Computed values

1. MgCd3Te4 (space group P-43m): hybrid DFT (HSE06) computed band gap 1.9 eV
2. (102) Ti₂Ir₂SnTe surface (space group I4̄2d, No. 122): DFT (r2SCAN) surface energy 1.7 J/m2